| crystal | space group | theory | result |
|---|---|---|---|
| Ni2Pd4Te | P4/mmm | PBEsol | density 10.36 g/cm³; energy above competing phases 126 meV/atom; states at Fermi level 1.54 per eV per atom |
| CuPtMo2S6 | P3m1 | r2SCAN+rVV10 | density 6.15 g/cm³; energy above competing phases 56 meV/atom; cohesive energy 4.77 eV/atom; states at Fermi level 0.32 per eV per atom |
| TlAuSe | Cmcm | optB86b-vdW | density 9.30 g/cm³; energy above competing phases 40 meV/atom |
| Ni3GaP3 | Pmn2_1 | r2SCAN+rVV10 | density 6.19 g/cm³; energy above competing phases 65 meV/atom; cohesive energy 4.51 eV/atom; states at Fermi level 0.26 per eV per atom |